RPBE run on O substituting for N at the Σ5 (310)[001] symmetric tilt grain boundary in rock-salt TiN, solute concentration at the boundary of 1 atom/0.57 nm² (remark: not checked against measurements) finished: segregation energy at the most stable site, relative to a substitutional site in bulk TiN (negative = favorable segregation) = -0.57 eV